First-principles data

Formula	Space group	Theory	Percent change in lattice parameter a per 1% change in volume	Δb/b (%) per 1% ΔV/V	Linear strain along c (%) per 1% increase in volume
SrAg2	Imma	DFT-r2SCAN	0.25	0.50	0.25